compound	symmetry	system	experiment	theory	remark	result
tetragonal ordered RuGe0.5Si0.5	P4/mmm	-	-	PBEsol	-	density of states within about 0.4 eV of the Fermi level 0.193 states/eV per atom
trigonal ordered In0.25Ga0.75S	P3m1	Cd(In) center, 1 in 4	-	HSE03	doubtful	net spin moment of the cell 0.500 μB; largest spin moment on one atom 0.041 μB
InAlN2	P3m1	(11-20) surface, 5.0 Å film	-	PBE	doubtful: it includes the strain energy of another functional's geometry	surface energy 1.6 J/m2
wurtzite ZnS	P63mc	neutral Li interstitial, 36-atom cell	undoped ZnS (2H, P63mc): band gap = 3.91 eV (2 K, gap at Gamma)	r2SCAN+D3(BJ)-ATM	-	calculated widest gap near the Fermi level 2.805 eV; calculated gap between filled and empty levels 0.000 eV
cubic Ca4MgPb3Ge4	P-43m	-	-	r2SCAN	doubtful: the cell and its end members may not have kept one structure	energy of mixing from CaMgGe and CaPbGe in the F-43m structure 22.55 meV/atom
monoclinic TaSnS4	P2/m	-	-	PBE+D3(BJ)	-	lattice constant a 5.637 Å; lattice constant b 3.506 Å; lattice constant c 6.482 Å
orthorhombic SrPb(010) surface	Cmcm	18.3 Å film	-	PBE	-	work function 2.3 eV
cubic BeTe(110) surface	F-43m	9.9 Å film	-	PBE	doubtful: it includes the strain energy of another functional's geometry	surface energy 0.4 J/m2
tetragonal CsTlIBr2	P4/mmm	-	-	RPBE	-	volume 47 Å³/atom
monoclinic In9Al2GaAs12	Cm	-	-	PBE	-	density 5.062 g/cm³; mean distance to the nearest neighbour 2.602 Å; lattice constant a 7.442 Å; lattice constant b 12.89 Å; lattice constant c 14.28 Å; β of the conventional cell 100.0 °
Bi4O4Cl3Br	Amm2	neutral Bi interstitial, 24-atom cell, from the pure elements	-	PET-OMat-S (machine-learned potential)	-	formation energy 2.9 eV
monoclinic GaB5As6	Cm	Si(As) center (site 5 of 6), 1 in 18	-	PBEsol	doubtful: it includes the strain energy of another functional's geometry	substitution energy 0.2 eV
tetragonal NbP(110) surface	I4_1md	14.2 Å film	-	LDA	doubtful: it includes the strain energy of another functional's geometry	surface energy 2.6 J/m2
rhombohedral CoAg(10-10) surface	R-3m	4.7 Å film	-	r2SCAN	doubtful: it includes the strain energy of another functional's geometry	surface energy 1.2 J/m2
rhombohedral ordered In0.8Al0.2P(11-20) surface	R3m	6.2 Å film	-	PBEsol	doubtful: it includes the strain energy of another functional's geometry	surface energy 0.8 J/m2
hexagonal ScCd3	P6_3/mmc	-	-	PBE	-	density of states within about 0.4 eV of the Fermi level 0.572 states/eV per atom
monoclinic GeSi2	Cm	Vac(Si) (q = 0) center (site 8 of 8), 36-atom cell, Ge-rich	-	MACE-MPA-0 (machine-learned potential)	-	formation energy 2.4 eV
monoclinic ordered GeSe0.5Te0.5	P2_1/m	sheet, 1 layer	-	PBE0@PBE	-	ionization energy 4.7 eV
SnGeSi22	P1	-	-	GFN1-xTB (tight binding)	-	volume 22 Å³/atom
diamond-cubic Ge(110) surface	Fd-3m	6.0 Å film, hydrogen-capped	-	PBEsol	-	electron affinity 3.4 eV
monoclinic NbSnS3Se	Cm	sheet, 1 layer	-	rVV10	-	formation energy -0.6 eV/atom
monoclinic TaWMoS6	Cm	Vac(S) (q = 0) center (site 4 of 6), 27-atom cell	-	optB88-vdW	doubtful	density of states within about 0.4 eV of the Fermi level 0.330 states/eV per atom
rhombohedral TiSi4C5	R3m	Vac(C) (q = 0) center (site 5 of 5), 40-atom cell, from the pure elements	-	rev-vdW-DF2	doubtful: it includes the strain energy of another functional's geometry	formation energy 3.6 eV
triclinic Si6C5Ge	P1	Vac(Si) (q = 0) center (site 2 of 6), 36-atom cell, from the pure elements	-	PET-OMat-S (machine-learned potential)	-	formation energy 5.1 eV